Simulation summary

compound  space group  theory  colour CIELAB (L*)  colour CIELAB (a*)  colour CIELAB (b*)  colour CIELAB (C*)
La6NiOs2Br3  C2/m  r2SCAN+rVV10  67  -3  -1  3
BaNiIn3  I4mm  r2SCAN meta-GGA  77  2  0.00  2
EuNi5  P6/mmm  r2SCAN meta-GGA  83  0.00  3  3
Ag2GeSbTe4  P2/m  r2SCAN+rVV10  84  -2  -6  7
Ba6NiPt2  C2/m  r2SCAN+rVV10  71  -7  9  11
LaRuPtGe2  P4/nmm  r2SCAN meta-GGA  76  1  4  4
Sc5CuAu4  P4/mmm  r2SCAN meta-GGA  64  16  8  18
Sr3Pd6In2  Im-3m  r2SCAN meta-GGA  76  5  8  10
Pd6Si2B  P-62m  r2SCAN meta-GGA  74  0.00  -7  7
Y3Ir2PdSn3  P-62m  r2SCAN meta-GGA  74  1  3  4
Dy2Ni3Si5  Ibam  r2SCAN meta-GGA  75  0.00  0.00  0.00
La4As3S  Cmmm  r2SCAN+rVV10  62  1  1  1
SrLa2Zn3  P4/mmm  r2SCAN meta-GGA  83  -4  1  4
Ga3Al13  Amm2  r2SCAN meta-GGA  96  0.00  -1  1
NbV2Ga  P4/mmm  r2SCAN meta-GGA  80  -1  7  7
YRu2B2  I4/mmm  r2SCAN meta-GGA  69  -4  4  5
Y2Cu3Al  Fmmm  r2SCAN meta-GGA  86  -2  26  26
GaVS2  P-6m2  r2SCAN meta-GGA  77  -2  -6  6
LaRuAl  Pnma  r2SCAN meta-GGA  81  1  1  1
BaCu3Zn2  Cmcm  r2SCAN meta-GGA  85  -2  8  8
Zr3As2P  Immm  r2SCAN meta-GGA  70  0.00  -2  2
SrLaAuSn  F-43m  r2SCAN meta-GGA  81  -5  -1  5
YHf2Ga9  P4/mmm  r2SCAN meta-GGA  83  0.00  -2  2
Ca3ScSn12  P4/mmm  r2SCAN meta-GGA  92  -1  3  3
Ba5Ag6  Cmmm  r2SCAN meta-GGA  80  -2  7  8
BaMnC  P4/nmm  r2SCAN+rVV10  69  2  14  14
KSrB12  Fm-3m  r2SCAN meta-GGA  42  -3  -26  26
Hf3Ir2Zn  Cmmm  r2SCAN meta-GGA  78  -2  12  12
YMnRh2  Fm-3m  r2SCAN meta-GGA  77  3  6  6
Zr3Ir2CuGa2Al  Amm2  r2SCAN meta-GGA  77  3  0.00  3
ScCu4ZnGa2  R-3m  r2SCAN meta-GGA  76  4  0.00  4
Ca2Zn4GaAl3  P-4m2  r2SCAN meta-GGA  81  -3  4  5